Computed values

formula & space group & system & method & result \\
\hline
Ca2Rh3CuSb4 & P-4m2 & neutral Sb vacancy (site 2 of 3), 30-atom cell & PBEsol & density of states within about 0.4 eV of the Fermi level 0.584 states/eV per atom \\
Zr2Ta2WC5 & C2/m & (100) surface, 18.4 Å film & PBEsol & density of states within about 0.2 eV of the Fermi level 0.309 states/eV per atom \\